With r2SCAN, we obtain for tetragonal MgZnSSe (P-4m2, no. 115) (+3% biaxial strain in the (001) plane) an energy difference ΔE with respect to the unstrained lattice of 8.036 meV atom⁻¹ and a mean in-plane normal stress in the tension-positive convention of 1.826 GPa.